Calculated properties

PBEsol on r²SCAN geometries gives an extra Zr atom in amorphous W50Si20N30 (relaxed from the largest voids, mean over sites) (remark: the same calculation in r2SCAN missed its lab check; a learned potential made the glass; single hops understate the barrier to diffusion) a minimum migration energy for one hop of 2.36 eV and a transition-state solution energy for the easiest hop, relative to bulk zirconium of 0.87 eV.
DD-r²SCAN gives a vacancy of Y in cubic Y2O3 (space group Ia-3) (on the Y site with 6 O neighbours at a mean 2.28 Å, net spin 1 μB at charge -2 and 0 μB at charge -3) (remark: one charge is never the lowest (negative U); such values missed their lab check) a vertical emission energy for recombination of a conduction band electron with the defect in charge state -2 of 3.00 eV and a vertical photoionization energy for electron emission from charge state -3 of 5.75 eV.